DFT results

crystal & symmetry & functional & V/N [Å³ per atom] \\
\hline
hexagonal TiReS4 & #187 & rev-vdW-DF2 & 18.3 \\